Computed values

According to r2SCAN+D3(BJ), a sheet of Ni2AsSe2 (space group P63/mmc) (4 layers) has a calculated bandgap of 0.0 eV. At the DFT-PBEsol level, a (101) slab of AgPt4 (~10 Å thick ({531} of the parent cubic lattice), outermost Pt replaced by Ni) shows a calculated bandgap of 0.0 eV. At the HISS level, the (001) NbO4Rh surface (space group P2/c) (7.7 Å slab) shows a calculated direct band gap of 3.008 eV. According to rVV10, Nb2WVS8 (space group Pmm2) (remark: doubtful) has a spin polarization near the Fermi level of -15.65 %. At the DFT (LDA) level, an arsenic dopant on a sulfur site in B2Cu2SSe3 (space group C2) (1/4 substitution) (remark: doubtful: the moment doesn't fit the electron count, so bands are partly filled on this k-mesh) shows a total spin moment per cell of 0.712 μB and a largest single-site spin moment (m_max) of 0.226 μB. At the GFN1-xTB (tight binding) level, the neutral sulfur vacancy (site 6 of 10) in NbS10W4 (space group Cm) (30-atom supercell) shows an electronic density of states near the Fermi level (within about 0.4 eV) of 0.309 states/eV per atom. According to DFT (LDA), RbKS (space group Pnma) has a calculated bandgap of 2.0 eV. At the DFT-PBEsol level, the neutral fluorine vacancy (site 1 of 3) in BeF3Rb (space group P212121) (supercell size: 40 atoms, reference: pure elements) shows an E_form of 6.9 eV. According to r2SCAN+SOC, the (110) surface of VTc (space group Pm-3m) (6.3 Å film) has an electronic density of states near the Fermi level (within about 0.2 eV) of 0.831 states/eV per atom. At the PET-OMat-S (machine-learned potential) level, CoRhNi4Al8 (space group P2/m) shows a shear modulus (VRH average) of 87.37 GPa, a Young's modulus E in the Hill approximation of 216.3 GPa, a maximum zone-centre vibrational frequency of the computational cell of 395.0 1/cm, a mixing energy relative to CoNi2Al4 and RhNi2Al4 in the R-3m structure of 2.211 meV/atom, a Poisson's ratio (Voigt–Reuss–Hill average) of 0.238 and an aggregate compressional wave velocity VP of 6.859 km s⁻¹. At the optB88-vdW level, a tantalum dopant on a niobium site in MoNbW6 (space group P4/mmm) (1/4 substitution) (remark: doubtful: it includes the strain energy of another functional's geometry) shows a substitutional energy of -0.1 eV. According to DFT-r2SCAN, an isolated sheet of BrCdF2Tl (space group P4mm) (3L) (remark: doubtful) has a work function φ of 2.3 eV. According to DFT-r2SCAN, AgCuPd3Sb (space group Pm) has an electronic density of states near the Fermi level (within about 0.4 eV) of 0.349 states/eV per atom. According to DFT-HSE06, Ba2SrMg3O6 (space group C2) has an E_f of -2.6 eV per atom. At the DFT-PBEsol level, Co5Pd (space group P-3m1) shows an electronic density of states near the Fermi level (within about 0.2 eV) of 1.092 states/eV per atom, a spin polarization near the Fermi level of -70.56 %, a shear modulus (VRH average) of 107.0 GPa, a Young's modulus E in the Hill approximation of 278.0 GPa, an elastic constant C11 of 404.6 GPa and an elastic constant C12 of 157.4 GPa. According to BEEF-vdW, a (10-11) slab of Ir3Sn4 (t ≈ 7 Å, outermost Sn atoms replaced with Pb) has a work function φ of 4.2 eV. According to DFT (LDA), the (110) BiNa2Rb surface (space group Fm-3m) (14.1 Å slab) has a work function φ of 2.8 eV. According to vdW-DF3-opt1, the (110) MoRh2Ti3 surface (space group P4/mmm) (4.4 Å slab) (remark: doubtful: it includes the strain energy of another functional's geometry) has a γ_surf of 2.3 J m⁻². At the DFT (LDA) level, a titanium dopant on a vanadium site in Ca2O3V (space group C2/m) (1/8 substitution) shows a total spin moment per cell of 1 μB and a largest single-site spin moment (m_max) of 2.710 μB. According to vdW-DF-C09, a neutral Al-on-Ir antisite (site 3 of 3) in La2Ir4AlSn3 (space group P-4m2) (30-atom cell) has an electronic density of states near the Fermi level (within about 0.4 eV) of 0.540 states/eV per atom. At the DFT-HSE06 level, N8ScZr6 (space group Fm-3m) (remark: doubtful) shows an electronic density of states near the Fermi level (within about 0.4 eV) of 0.144 states/eV per atom. At the DFT-HSE06 level, a (100) slab of MoTaV (about 8 Å thick, orientation given in the ordered crystal's axes, with niobium in place of the outermost vanadium) shows an electronic density of states near the Fermi level (within about 0.2 eV) of 0.624 states/eV per atom. At the DFT-HSE06 level, a chlorine dopant on a fluorine site in CaCs2F6Mn (space group Fm-3m) (1/18 substitution) shows a unit cell dimension a of 9.007 angstrom, an avg. dopant–NN distance (2 neighbors) of 2.574 angstrom and a change in average atomic volume of 3.993 %. At the DFT-r2SCAN level, Al6MnSi2 (space group P-62m) shows an atomic volume of 15 Å³ per atom.